DFT results

When TiPt9Cu2 in P4/mmm is calculated with DFT-PBEsol, the V/N is 14.4 A^3/atom.
We ran PET-OMat-S (machine-learned potential) on HgAsP in I212121 and found that its V/N is 25.7 A^3/atom.